Simulation summary

Within r2SCAN+D3(BJ)+SOC, Ti-site Re (Re_Ti) in Ti2CaO4 (Cmcm, #63) (1 in 12) is found to have a density of states within about 0.4 eV of the Fermi level of 0.384 states/eV per atom.
Within HISS, the (100) surface of Ti3Ga (Pmmn) (6.9 Å film) is found to have a density of states within about 0.2 eV of the Fermi level of 0.809 states/eV per atom.
The (110) surface of CaHf4Zn5 (P4/mmm) (7.0 Å film) was studied in DFT-PBEsol, where its density of states within about 0.2 eV of the Fermi level equals 0.873 states/eV per atom.
Within DFT-PBEsol, InAg2Y3 (P4/mmm, #123) is found to have a density of states within about 0.2 eV of the Fermi level of 0.743 states/eV per atom.
CsRbHCl (R3m) was studied in PBEsol+D3(BJ), where its bulk modulus equals 14 GPa.
In-site Pt (Pt_In) in chalcopyrite InAgTe2 (1 in 8) was studied in DFT-PBEsol, where its substitution energy equals 1.4 eV.
MnNbTaB4(010) (Imm2, #44) (6.4 Å film) was studied in DFT-PBEsol, where its density of states within about 0.2 eV of the Fermi level equals 0.566 states/eV per atom, its spin polarisation near the Fermi level equals -1.35 % and its largest spin moment on one atom equals 2.928 μB.
PtVNb6(100) (I4/mmm, #139) (9.1 Å film) was studied in DFT-PBEsol, where its surface energy equals 2.4 J/m².
Within DFT-PBEsol, HfGeO4(100) (P-421m, #113) (9.2 Å film) is found to have an electron affinity of 4.9 eV.
Within DFT-r2SCAN, SnTa5 (Cmmm, #65) is found to have a volume of 18 Å³ per atom.
The (010) surface of ScInZnSe3 (P21/m) (7.8 Å film) was studied in HSEsol, where its electron affinity equals 3.3 eV.
Within vdW-DF-cx, SnNiRhLaAs(100) (P4/nmm, #129) (4.3 Å film) is found to have a work function of 3.7 eV.
Within r2SCAN+D3(BJ), FrNa2AsS4 (I-42m) is found to have a volume of 28 Å³ per atom.
Within DFT-r2SCAN, a neutral Ta antisite on the Zr site (Ta_Zr) in TaZr3Y3N8 (R-3m, #166) (30-atom cell) is found to have a mean outward shift of the defect site's first shell of neighbours of -0.062 Å and a largest shift of a host atom of 0.067 Å.
NiPdPtFe (R3m, #160) was studied in DFT-HSE06 (remark: doubtful: it includes the strain energy of another functional's geometry), where its energy of formation equals -0.2 eV per atom.
Within DFT-r2SCAN, Lu4Te3S3O (C2, #5) is found to have a volume of 25 Å³ per atom.